Simulation summary

According to HSE06, an Al substitutional on Ga next to a Zn antisite on the Ga site in monoclinic InGaZnO4 (IGZO) (P2/m) (Ga and Zn ordered in rows, charge 0, spin 1/2, about Cs symmetry, nucleus: Zn with 4 O at 1.94 to 1.99 Å, part of the defect, 2.54 Å from the atom with the most spin) has a quadrupole coupling eQVzz/h of ⁶⁷Zn of 7.54 MHz, a field-gradient asymmetry η of 0.16, a net spin on the atom (in its Voronoi cell) of 0.006 electrons, a net s spin on the atom (in its PAW sphere) of -0.005 electrons, a net p spin on the atom (in its PAW sphere) of -0.005 electrons and a net d spin on the atom (in its PAW sphere) of 0.017 electrons.

At the DD-PBE0 on HSE06 geometries level, F on O's site next to a vacancy of Zn in wurtzite ZnO (P63mc) (charge +1, spin 1, about Cs symmetry, nucleus: Zn with 4 O at 1.94 to 2.00 Å, 2.0 Å from the atom with the most spin, mean of 2 alike) shows a quadrupole coupling eQVzz/h of ⁶⁷Zn of 16.6 MHz and a net spin on the atom (in its Voronoi cell) of 0.006 electrons.